DFT results

Compound & Space group & Case & Method & Remark & Result \\
\hline
rhombohedral TiCoAl₂ & R3̄m, rhombohedral & - & EAM (force field) & doubtful: the cell is unstable against strain in DFT & elastic constant C44 28.09 GPa; Poisson's ratio (Hill) 0.311; polycrystalline longitudinal sound velocity 5.595 km s⁻¹; polycrystalline shear wave velocity 2.931 km s⁻¹; Debye characteristic temperature from elastic data 390.7 K \\
cubic HfZrMoZn(110) & F4̄3m, cubic & 7.0 Å thick film & r²SCAN & - & γ_surf 1.97 J m⁻² \\
Sr2Au3Al6 & P-62m & (10-10) surface, 6.9 Å film & SG4 & - & computed band-gap energy 0.00 eV \\
monoclinic PbCd₃S₃Se & Cm, monoclinic & neutral Se vacancy (site 2 of 2), supercell size: 32 atoms, reference: pure elements & r²SCAN & doubtful: it includes the strain energy of another functional's geometry & E_f 2.09 eV \\
monoclinic Sr₃In₄Ga₂(010) & C2/m, monoclinic & 4.9 Å thick film & r²SCAN & - & work function Φ 3.25 eV \\
WPd12Sn3 & P4/mmm & neutral Pd vacancy (site 3 of 5), 32-atom cell, from the pure elements & N12 & doubtful: it includes the strain energy of another functional's geometry & E_f 1.69 eV \\
RuAsTe & P21/c & (001) surface, 14.7 Å film & GGA-PBEsol & - & γ_surf 1.22 J m⁻² \\
rhombohedral ZrSn₂Se₆ & R3̄, rhombohedral & 2D sheet, layer count 2 & DFT-LDA & - & CBM depth below vacuum 6.07 eV \\